| compound | functional | remark | barrier to cross the sheet from the site where it first adsorbs [eV] |
|---|---|---|---|
| free-standing h-BN monolayer with one B vacancy and one N atom on its surface | r²SCAN+rVV10 | r2SCAN+rVV10 missed the one such barrier measured; only between two bound sites, not for getting free; leaving the opening costs more; changing places with one of the sheet's atoms may be far easier | 0.73 |